DFT-HSE06 run on alpha-quartz silicon dioxide, B in an interstitial position, charge +2, spin 1/2, about C1 symmetry, nucleus: O with 1 B at 1.52 Å and 2 Si at 1.70 to 1.75 Å, 1.52 Å from the atom with the most spin (remark: this charge is never the stable one) finished: atomic p spin population ρp (PAW sphere) = 0.028 electrons